Calculated properties

PBE0-D3(BJ) on a saddle from the learned potential OrbMol-v2 gives the vapor-phase ligand metathesis of VCl4 with Zn(C2H5)2 giving V(C2H5)Cl3 and Zn(C2H5)Cl (remark: not checked against measurements; DFT didn't confirm this saddle) a TS electronic energy relative to isolated reactants (doublet surface) of -13.2 kJ/mol.

PBE0-D3(BJ) on a saddle from the learned potential OrbMol-v2 gives the vapor-phase ligand metathesis of TiF4 with TiCl4 giving TiClF3 and TiCl3F (remark: not checked against measurements; DFT didn't confirm this saddle) a TS electronic energy relative to the isolated reactants (singlet surface, step 2 of 2) of -8.8 kJ/mol.

r2SCAN-D4 on a saddle from the learned potential OrbMol-v2 predicts that the gas-phase oxidative addition TaHCp2 + GeH4 → TaH2(GeH3)Cp2 (remark: not checked against measurements; DFT didn't confirm this saddle; strong spin-orbit coupling is left out) has a transition-state electronic energy relative to the separated reactants, triplet path, step 2 of 2 of 132.9 kJ/mol.

ωB97M-V on a saddle from the learned potential OrbMol-v2 gives the gas-phase reaction of RuCl4 with HCl giving the oxidative-addition product RuHCl5 (remark: not checked against measurements; DFT didn't confirm this saddle; a ground state's spin is unsure) a triplet transition-state electronic energy versus separated reactants of 220.2 kJ/mol.

PW6B95-D3(BJ) on a saddle from the learned potential OrbMol-v2 predicts that the gas-phase oxygen transfer MoBr4 + N2O → MoOBr4 + N2 (remark: not checked against measurements; DFT didn't confirm this saddle; a far lower saddle may exist) has a triplet transition-state electronic energy versus separated reactants of 159.0 kJ/mol.

r2SCAN-D4 on a saddle from the learned potential OrbMol-v2 gives the vapor-phase ligand metathesis of Al(C2H5)F2 with Zn(C2H5)2 giving Al(C2H5)2F and Zn(C2H5)F (remark: not checked against measurements; DFT didn't confirm this saddle) a TS electronic energy relative to the isolated reactants (singlet surface, step 1 of 2) of -20.1 kJ/mol.

ωB97M-V on a saddle from the learned potential OrbMol-v2 gives the gas-phase ligand exchange Ga(C2H5)(CH3)2 + Zn(C2H5)2 → Ga(C2H5)2(CH3) + Zn(C2H5)(CH3) (remark: not checked against measurements; DFT didn't confirm this saddle) a singlet TS electronic energy with respect to the isolated reactants of -32.3 kJ/mol.

r2SCAN-D4 on a saddle from the learned potential OrbMol-v2 predicts that the gas-phase oxidative addition Ir(C2H4)Cp + N2H4 → Ir(C2H4)(NH2)2Cp (remark: not checked against measurements; DFT didn't confirm this saddle) has a singlet TS electronic energy with respect to the isolated reactants of 16.0 kJ/mol.

ωB97M-V on a saddle from the learned potential OrbMol-v2 predicts that the homogeneous gas-phase ligand metathesis IrH(CO)4 + SiH3N(CH3)2 → Ir(N(CH3)2)(CO)4 + SiH4 (remark: not checked against measurements; DFT didn't confirm this saddle) has a singlet TS electronic energy with respect to the isolated reactants of 255.0 kJ/mol.